Computed values

DFT-r2SCAN gives the F6 Na1 Re1(0 0 1) surface in Fm3̄m (film thickness 12.6 Å) a spin polarization near the Fermi level of 100 % and a maximum local spin moment of 1.165 μB. DFT-PBEsol gives C1 Ge2 Si3 in C222₁ a computed HOMO-LUMO gap of 0.150 eV. DFT-r2SCAN predicts that a neutral vacancy on the silicon sublattice (site 7 of 7) in Ge1 Si7 in Pmn2₁ (Si-rich limit, 32-atom supercell) has a formation energy E_f of 3.20 eV. DFT-r2SCAN predicts that the Al2 Sr1 Te4(1 0 0) surface in P4/nbm (film thickness 12.3 Å) has an electron affinity χ of 3.61 eV. r2SCAN+D3(BJ) gives the Cd5 O1 S4(1 0 0) surface in I4̄m2 (film thickness 8.1 Å) (remark: doubtful: the cells may differ in a second way, such as a distortion that only some of them made, so their differences needn't come from the stated change) a surface energy per unit area of 0.62 J/m². DFT-r2SCAN predicts that the (100) surface of SrAg2Bi2 in P4/nmm (9.5 Å film) has a vacuum work function of 3.89 eV. r2SCAN+rVV10 predicts that Fe substituting for Mo (15-fold site) in Mo4Ni3 in Cmmm (1 in 16) (remark: doubtful: it includes the strain energy of another functional's geometry) has a ΔE_sub of 0.27 eV. DFT-r2SCAN gives a tungsten substitutional on titanium (site 1 of 3) in Ti₅C₃Si₂ MAX phase (substituted fraction x = 1/20) a lattice constant a of 3.060 Å, a lattice parameter c of 45.71 Å, a doped-site bond distance d_avg, averaged over the 6 nearest neighbours of 2.177 Å and a ΔV/V (per-atom volumes) of -0.265 %.